bixbyite indium sesquioxide, point defect Fe_In, charge +1, spin 2, on the In site with 6 O at a mean 2.19 Å, about C2 symmetry, nucleus: In with 6 O at 2.12 to 2.29 Å, 3.33 Å from the atom with the most spin, mean of 2 alike
functional: HSE06 hybrid DFT
atomic spin population (Voronoi partitioning): 0.005 electrons
site-projected net spin of s character (PAW sphere): 0.003 electrons
p-orbital spin population in the atom's PAW sphere: 0.004 electrons

CdSe (cadmium(II) selenide) (space group P6₃mc, no. 186), (0001) intrinsic stacking fault with ...ABABCACA... stacking
functional: PBEsol on r2SCAN geometries
electron potential energy discontinuity at the fault, positive if higher on the cation-face side: -0.044 eV

gaseous NtBu, name: tert-butylnitrene
functional: ωB97M-V//ωB97X-D3(BJ)
ΔE for cation relaxation from the neutral equilibrium structure to a rearranged structure: -4.03 eV
E(anion//anion) − E(anion//neutral): -0.10 eV

one I atom replacing one Si atom 4.1 Å under the Si-terminated (101̄2) face of NbSi₂
functional: rev-vdW-DF2
signed vertical distance of I above the clean slab's top atoms: -4.08 Å
off-center displacement of I: 0.06 Å
minimum I–Nb interatomic distance: 2.67 Å
minimum I–Si interatomic distance: 2.82 Å
Bader charge on I: -0.52 e
Δr_max (host atoms): 0.30 Å